Calculated properties

r2SCAN on r2SCAN+rVV10 geometries run on free-standing rock-salt (Fm-3m) GaN(110) slab with 3 cation layers, pristine surface (remark: not checked against measurements) finished: energy of the crystal that it was cut from relative to the bulk wurtzite (P63mc) phase = 929.5 meV per cation